Simulation summary

## the reaction Rh(hfac)(CO)2* → Rh(CO)2* + hfac* on Rh(111) precovered with 23.5 B per nm², 1.57 nm² cell, hfac: hexafluoroacetylacetonate
RPBE//rev-vdW-DF2 results
remark: the layer has a lower arrangement that the search missed; the saddle has no imaginary mode on a rigid slab; the surface itself rearranges; the search may have missed a lower arrangement of the layer; DFT didn't follow the whole path; an earlier saddle may be higher
E_TS − E(gas-phase reactant): -0.35 eV
ΔE_a,app (covered − clean), with gas-phase reference states: -0.82 eV

## CH3CH2OH(ads) → CH2CH2OH(ads) + H(ads) on acetylacetonate-covered Mo(110) (2.3 ligands/nm²), 1.75 nm² cell, acac: acetylacetonate
r2SCAN+rVV10//rev-vdW-DF2 results
remark: the same calculation in rev-vdW-DF2 missed its lab check on clean surfaces' barriers; the layer has a lower arrangement that the search missed; any barrier to entering the layer is left out
E_TS − E(gas-phase reactant): -0.26 eV

## the reaction O2* → 2 O* on Ru(10-15) precovered with 0.6 cymene per nm², 1.69 nm² cell, cymene: p-cymene
optB88-vdW//rev-vdW-DF2 results
remark: the same calculation in rev-vdW-DF2 missed its lab check on clean surfaces' barriers; the search may have missed a lower arrangement of the layer; any barrier to entering the layer is left out
E_TS − E(gas-phase reactant): -2.94 eV